Calculated properties

With r2SCAN meta-GGA, we obtain for BiZrHf in Pnma a mean Bader basin volume (Hf) of 20.1 Å³, a mean Bader basin volume (Zr) of 18.9 Å³ and a mean Bader basin volume (Bi) of 31.5 Å³.
Calculations on C14H17NO2 in P21 with r2SCAN+rVV10 yield a mean Bader basin volume (C) of 9.1 Å³, a mean Bader basin volume (H) of 6.7 Å³, a mean Bader basin volume (O) of 16.4 Å³ and a mean Bader basin volume (N) of 10.7 Å³.
Calculations on MnGeOS in Pbca with r2SCAN meta-GGA yield a mean Bader basin volume (Mn) of 13.1 Å³, a mean Bader basin volume (Ge) of 15.4 Å³, a mean Bader basin volume (O) of 14.2 Å³ and a mean Bader basin volume (S) of 25.3 Å³.
With r2SCAN+rVV10, we obtain for CaGeBr4 in C2/m a mean Bader basin volume (Ca) of 13.6 Å³, a mean Bader basin volume (Ge) of 17.8 Å³ and a mean Bader basin volume (Br) of 37.9 Å³.
Calculations on LaKCs2Br6 in P21/c with r2SCAN+rVV10 yield a mean Bader basin volume (Cs) of 40.6 Å³, a mean Bader basin volume (K) of 21.0 Å³, a mean Bader basin volume (La) of 21.5 Å³ and a mean Bader basin volume (Br) of 45.5 Å³.
Calculations on InAgSc in P63/mmc with r2SCAN meta-GGA yield a mean Bader basin volume (Sc) of 13.1 Å³, a mean Bader basin volume (Ag) of 24.2 Å³ and a mean Bader basin volume (In) of 24.8 Å³.
With r2SCAN meta-GGA, we obtain for HfMg2Sc2 in I4/mmm a mean Bader basin volume (Sc) of 15.9 Å³, a mean Bader basin volume (Mg) of 24.9 Å³ and a mean Bader basin volume (Hf) of 34.2 Å³.
With r2SCAN meta-GGA, we obtain for kieserite-type ZnSeO4·H2O a mean Bader basin volume (Zn) of 8.8 Å³, a mean Bader basin volume (H) of 1.7 Å³, a mean Bader basin volume (Se) of 8.1 Å³ and a mean Bader basin volume (O) of 15.2 Å³.
With r2SCAN meta-GGA, we obtain for MgC2O4 in P21/c a mean Bader basin volume (Mg) of 4.9 Å³, a mean Bader basin volume (C) of 3.7 Å³ and a mean Bader basin volume (O) of 14.5 Å³.
Calculations on Ga2MgCa2 in C2/m with r2SCAN meta-GGA yield a mean Bader basin volume (Ca) of 16.4 Å³, a mean Bader basin volume (Mg) of 10.0 Å³ and a mean Bader basin volume (Ga) of 41.9 Å³.
Calculations on Zn3Ag5Ba2 in P-4m2 with r2SCAN meta-GGA yield a mean Bader basin volume (Ba) of 27.2 Å³, a mean Bader basin volume (Ag) of 24.2 Å³ and a mean Bader basin volume (Zn) of 20.1 Å³.
With r2SCAN+rVV10, we obtain for Y2NBr3 in C2/m a mean Bader basin volume (Y) of 14.5 Å³, a mean Bader basin volume (N) of 18.1 Å³ and a mean Bader basin volume (Br) of 34.9 Å³.
With r2SCAN meta-GGA, we obtain for Sn6SiO8 in P63mc a mean Bader basin volume (Sn) of 24.3 Å³, a mean Bader basin volume (Si) of 2.9 Å³ and a mean Bader basin volume (O) of 15.1 Å³.
Calculations on TiTl2I4Cl2 in C2/m with r2SCAN+rVV10 yield a mean Bader basin volume (Tl) of 32.0 Å³, a mean Bader basin volume (Ti) of 9.6 Å³, a mean Bader basin volume (I) of 42.2 Å³ and a mean Bader basin volume (Cl) of 28.4 Å³.
With r2SCAN meta-GGA, we obtain for CdTi in P4/nmm a mean Bader basin volume (Ti) of 15.7 Å³ and a mean Bader basin volume (Cd) of 21.7 Å³.
Calculations on SnNi4Mn in C2/m with r2SCAN meta-GGA yield a mean Bader basin volume (Mn) of 10.6 Å³, a mean Bader basin volume (Ni) of 12.1 Å³ and a mean Bader basin volume (Sn) of 15.8 Å³.
With r2SCAN meta-GGA, we obtain for Cu2SrSiSe4 in I222 a mean Bader basin volume (Sr) of 20.1 Å³, a mean Bader basin volume (Cu) of 16.3 Å³, a mean Bader basin volume (Si) of 8.3 Å³ and a mean Bader basin volume (Se) of 31.9 Å³.
With r2SCAN meta-GGA, we obtain for Cu2Rh5SiB2 in P4/mbm a mean Bader basin volume (Rh) of 14.7 Å³, a mean Bader basin volume (Cu) of 11.0 Å³, a mean Bader basin volume (Si) of 9.7 Å³ and a mean Bader basin volume (B) of 6.5 Å³.
Calculations on Ba6PtAu2 in P21/c with r2SCAN meta-GGA yield a mean Bader basin volume (Ba) of 42.2 Å³, a mean Bader basin volume (Pt) of 43.1 Å³ and a mean Bader basin volume (Au) of 51.5 Å³.
With r2SCAN meta-GGA, we obtain for Rh2TiP12 in C2/c a mean Bader basin volume (Ti) of 10.3 Å³, a mean Bader basin volume (Rh) of 15.1 Å³ and a mean Bader basin volume (P) of 16.4 Å³.
Calculations on Ru2MgSi in Cmcm with r2SCAN meta-GGA yield a mean Bader basin volume (Mg) of 5.2 Å³, a mean Bader basin volume (Ru) of 20.4 Å³ and a mean Bader basin volume (Si) of 10.6 Å³.
With r2SCAN+rVV10, we obtain for Cd2K11Sb5 in P-1 a mean Bader basin volume (K) of 25.8 Å³, a mean Bader basin volume (Cd) of 31.8 Å³ and a mean Bader basin volume (Sb) of 65.8 Å³.
Calculations on Y2NiPt4Ga3 in P-4m2 with r2SCAN meta-GGA yield a mean Bader basin volume (Y) of 15.2 Å³, a mean Bader basin volume (Ni) of 13.5 Å³, a mean Bader basin volume (Pt) of 23.3 Å³ and a mean Bader basin volume (Ga) of 13.6 Å³.
Calculations on Ga2Mg3Ca in Immm with r2SCAN meta-GGA yield a mean Bader basin volume (Ca) of 15.1 Å³, a mean Bader basin volume (Mg) of 9.5 Å³ and a mean Bader basin volume (Ga) of 45.6 Å³.